DFT results

formula & symmetry & case & theory & remark & result \\
\hline
Pt & No. 225 & Pt-site As at the (111) ISF & RPBE on r²SCAN geometries & not checked against measurements; a lower structure may be missing & segregation energy at the site closest to the fault plane (negative = bound) -0.159 eV \\
Zr in place of one Co atom 0.9 Å below the Co/Si-terminated CoSi(100) surface & - & Zr relaxes off the site & r²SCAN+rVV10 on rescaled rev-vdW-DF2 geometries & the same calculation in rev-vdW-DF2 missed its lab check on pure metals; the slab may have a lower magnetic state; run without spin, though it may be magnetic; a host atom moved far off its site & energy change on moving the impurity to this site from an equivalent site 4.3 Å below the surface -3.61 eV \\
Ru_Si in Ti5Si3(0001) (Si/Ti-terminated, site depth 2.6 Å) & - & - & RPBE on rescaled rev-vdW-DF2 geometries & the same calculation in rev-vdW-DF2 missed its lab check on pure metals; run without spin, though it may be magnetic; reference state: run without spin, though it may be magnetic & energy change on moving the impurity to this site from an equivalent site 5.1 Å below the surface -0.36 eV \\
one In_N substitutional defect at 2.4 Å depth under the ε-TaN(10-11) surface with N termination & - & - & r²SCAN+rVV10 on rescaled rev-vdW-DF2 geometries & the same calculation in rev-vdW-DF2 missed its lab check on pure metals; metastable, as a structure with a displaced host atom lies over 1 eV lower; reference state: metastable, as a structure with a displaced host atom lies over 1 eV lower & energy change on moving the impurity to this site from an equivalent site 4.8 Å below the surface -1.08 eV \\
Al1 N1 & No. 216 & Al-site C at the (111) ISF, charge +1 & PBEsol on rescaled r²SCAN geometries (VASP) & not checked against measurements; uncertain by about 0.02 eV from the potential step across the fault & dopant segregation energy at the site closest to the fault plane, taken from the side of the polar fault with the lower dopant energy, negative values meaning segregation is favored 0.153 eV; dopant segregation energy at the most favorable site near the fault, taken from the side of the polar fault with the lower dopant energy, negative values meaning segregation is favored 0.015 eV \\
Mg in place of one Ni atom 1.4 Å below the Al-terminated NiAl(100) surface & - & - & RPBE on rescaled rev-vdW-DF2 geometries & the same calculation in rev-vdW-DF2 missed its lab check on pure metals & energy change on moving the impurity to this site from an equivalent site 4.3 Å below the surface -0.23 eV \\
ZnS & F-43m & Mg on Zn's site at the intrinsic stacking fault on (111), charge 0 & HSE06 on r²SCAN geometries & not checked against measurements & segregation energy at the site closest to the fault plane (negative = bound) -0.021 eV \\
Sc in place of one Ni atom 1.7 Å below the Ni/Si-terminated NiSi(111) surface & - & axes b < a < c, Sc relaxes off the site & rev-vdW-DF2 & this method missed its lab check on pure metals; a host atom moved far off its site; metastable, as a structure with a displaced host atom lies lower; reference state: metastable, as a structure with a displaced host atom lies lower & energy change on moving the impurity to this site from an equivalent site 4.0 Å below the surface -1.25 eV \\